cesium copper cobalt fluoride (CsCuCoF<sub>6</sub>) (space group Imma) | PBE+U | volume 15.7 Å³ per atom